Simulation summary

| crystal | symmetry | functional | result |
|---|---|---|---|
| Rb4BaW3O12 | P63 | r2SCAN | calculated density 4.63 g/cc; formation energy with respect to competing phases 25 meV/atom; cohesive energy Ec 5.64 eV atom⁻¹ |
| LiBF₄ | Cmcm, #63 | r2SCAN, of the electrons alone | birefringence Δn 0.002; refractive index n 1.365 |
| w-BN | P63mc | r2SCAN | piezoelectric d coefficient for hydrostatic loading 0.2 pC/N; minimum principal strain per unit electric field along the polar axis -0.5 pC/N; max. piezoelectric shear coefficient d_shear 1.5 pC/N; highest piezoelectric coupling k² for thickness-shear vibration 1.5 % |
| LiTlC4O4 | I-4 | r2SCAN | E_f -0.8 eV atom⁻¹ |
| MoB₄ | P6₃/mmc, #194 | r2SCAN | magnetic moment per atom 0.0 μ_B/atom |
| Sc2W2AlC2N | P63/mmc | r2SCAN | calculated density 8.78 g/cc; formation energy with respect to competing phases 15 meV/atom; cohesive energy Ec 6.77 eV atom⁻¹; electronic density of states at the Fermi level N(EF) 0.31 per eV per atom |
| NaPaXe₂Br₆ | Fm3̄m, #225 | r2SCAN+rVV10 | E_f -1.3 eV atom⁻¹ |
| ZrBeB | P6̄m2, #187 | PBEsol with the coupling to phonons | Sommerfeld coefficient 3.63 mJ/(mol K²) |